Simulation summary

compound, system, method, remark, IP [eV]
MoSe₂, "nanosheet, uniaxial strain εyy = +1.2%, y in-plane and ⊥ shortest lattice vector", PBE, -, 5.33
TlGaTe₂, nanosheet, PBE, doubtful, 4.67